DFT results

Q: What does DFT (LDA) give for Heusler AlVMn$_2$ (Fm$\bar{3}$m)?
A: The E$_f$ is -0.30 eV atom⁻¹.

Q: What does DFT-HSE06 give for Co$_2$Ir (Fd$\bar{3}$m) (remark: doubtful: it includes the strain energy of another functional's geometry)?
A: The E$_f$ is -0.12 eV atom⁻¹.